* RbAuBr3 in #12, no spin: r2SCAN+rVV10 volumetric mass density 5.33 g/cm³, atomization energy per atom 2.76 eV per atom
* Ba2SnOS3 in #40: r2SCAN+rVV10 volumetric mass density 4.56 g/cm³, energy relative to competing phases 139 meV per atom, atomization energy per atom 4.70 eV per atom
* RbLiOs2O6 in P-31m: r²SCAN volumetric mass density 6.05 g/cm³, atomization energy per atom 5.00 eV per atom
* CrO2 in I4/m: r²SCAN volumetric mass density 4.02 g/cm³, energy relative to competing phases 87 meV per atom, atomization energy per atom 5.15 eV per atom, density of states at the Fermi energy 0.31 per eV per atom [experiment: CrO2 (P42/mnm): cohesive energy = 5.16 eV per atom; CrO2 (rutile, P42/mnm): density = 4.89 g/cm³ (X-ray density)]